compound  space group  case  theory  remark  result
Ga2Al4O9  P-3c1  -  an independent-particle absorption spectrum (r²SCAN, shifted to HSE06's gap)  -  calculated absorption onset relative to the band gap 0.09 eV; Δn at 589 nm 0.018; optical constant n at 589 nm 1.79
KAlTe2  I4/mcm  gap: HSE06, wavelength: 589, thickness: 500  an independent-particle absorption spectrum (r²SCAN, shifted to HSE06's gap)  -  calculated absorption onset relative to the band gap 0.67 eV; optical constant n at 589 nm 2.50; Δn at 589 nm 0.236
Li3YS3  R-3  gap: G0W0, wavelength: 193, thickness: 500  an independent-particle absorption spectrum (r²SCAN, shifted to G0W0's gap)  -  calculated absorption onset relative to the band gap 0.34 eV; optical constant n at 193 nm 2.09; Δn at 193 nm 0.346
SrAlSiN3  Cc  gap: HSE06, wavelength: 589, thickness: 500  an independent-particle absorption spectrum (r²SCAN, shifted to HSE06's gap)  -  calculated absorption onset relative to the band gap 0.60 eV; optical constant n at 589 nm 2.12; Δn at 589 nm 0.066
ScSbTe3  Pnma  -  an independent-particle absorption spectrum (r²SCAN+D4, shifted to HSE06's gap)  -  calculated absorption onset relative to the band gap 0.16 eV; Δn at 589 nm 1.025; optical constant n at 589 nm 4.71
disodium hexatitanate  C2/m  gap: HSE06, wavelength: 589, thickness: 500  an independent-particle absorption spectrum (r²SCAN, shifted to HSE06's gap)  -  calculated absorption onset relative to the band gap 0.00 eV; optical constant n at 589 nm 2.17; Δn at 589 nm 0.119
Sr2Hf3O8  C2/m  gap: own, wavelength: 589, thickness: 500  r²SCAN  -  calculated absorption onset relative to the band gap 0.30 eV; calculated EP at the smallest direct gap 0.04 eV; optical constant n at 589 nm 1.97; Δn at 589 nm 0.091
wurtzstannite copper zinc silicon selenide  -  -  an independent-particle absorption spectrum (r²SCAN+rVV10, shifted to HSE06's gap)  -  calculated absorption onset relative to the band gap 0.23 eV; Δn at 589 nm 0.203; optical constant n at 589 nm 2.99
PtVO4  I41md  gap: HSE06, wavelength: 589, thickness: 500  an independent-particle absorption spectrum (r²SCAN+U, shifted to HSE06's gap)  -  calculated absorption onset relative to the band gap 0.24 eV; optical constant n at 589 nm 3.40; Δn at 589 nm 0.183
hexagonal YGaO3  P63cm  -  an independent-particle absorption spectrum (r²SCAN, shifted to HSE06's gap)  -  calculated absorption onset relative to the band gap 0.24 eV; Δn at 589 nm 0.007; optical constant n at 589 nm 1.94
ordered Ga0.5Al0.5Sb  R3m  -  an independent-particle absorption spectrum (r²SCAN, shifted to HSE06's gap)  -  calculated absorption onset relative to the band gap 0.08 eV; Δn at 589 nm 0.029; optical constant n at 589 nm 4.21
NdSb3Te6  P21/m  -  an independent-particle absorption spectrum (r²SCAN, shifted to HSE06's gap)  4f levels left out  calculated absorption onset relative to the band gap 0.24 eV; Δn at 589 nm 0.437; optical constant n at 589 nm 4.98
Li5AsSe4Br2  Amm2  -  an independent-particle absorption spectrum (r²SCAN, shifted to HSE06's gap)  -  calculated absorption onset relative to the band gap 0.33 eV; Δn at 589 nm 0.121; optical constant n at 589 nm 2.37
KSbS2  C2/c  -  an independent-particle absorption spectrum (r²SCAN, shifted to HSE06's gap)  -  calculated absorption onset relative to the band gap 0.21 eV; Δn at 589 nm 0.698; optical constant n at 589 nm 2.74
ordered Cd0.75Zn0.25Te  I-42m  -  an independent-particle absorption spectrum (r²SCAN, shifted to HSE06's gap)  -  calculated absorption onset relative to the band gap 0.04 eV; Δn at 589 nm 0.002; optical constant n at 589 nm 3.02
ZnGaPS  R3m  -  an independent-particle absorption spectrum (r²SCAN, shifted to HSE06's gap)  -  calculated absorption onset relative to the band gap 0.44 eV; Δn at 589 nm 0.057; optical constant n at 589 nm 2.79